Calculated properties

Cd2 Hg1 S4 Zn1 in No. 115 was studied in AM05, where its average electron effective mass equals 0.10 m_0.
Within DFT (r2SCAN), zirconium monogermanide in No. 63 (+3% biaxial strain in the (001) plane) is found to have a unit-cell parameter a of 3.944 angstrom, a length of lattice vector b of 10.45 angstrom, a lattice parameter c of 3.775 angstrom, a crystal density of 6.996 g/cm^3, a mean distance to the closest neighbouring atom of 2.717 angstrom and a shortest Zr–neighbor distance in the first coordination shell of 2.788 angstrom.